First-principles data

When monoclinic GeRu (C2/m) is calculated with SevenNet-l3i5 (machine-learned potential), the ΔHf is -0.2 eV atom⁻¹.
When rhombohedral Ca2PRh3 (R-3m) is calculated with PET-OMat-S (machine-learned potential), the ΔHf is -0.7 eV atom⁻¹.